Compound, Space group, Case, Method, Remark, Result
an extra Mo atom in amorphous SiOCN with 11% H, -, "charge 0, mean over cells", HSE06 on r2SCAN geometries, not checked against measurements; the glass is a bond-switching model; a lower path may be missing; an electronic state is unsure, energy barrier to migrate 10 Å from the most stable site 2.93 eV
CoSi, P213, Fe on Si's site, DFT-r2SCAN, not checked against measurements, "relative formation energy of Fe (most stable site = 0) under extreme Co-rich conditions, at which a native defect forms at no energy cost 0.00 eV; relative formation energy of Fe (most stable site = 0) under extreme Si-rich conditions, at which a native defect forms at no energy cost 2.52 eV; defect formation energy relative to the lowest-energy Fe site, with chemical potentials halfway between their extremes 0.84 eV"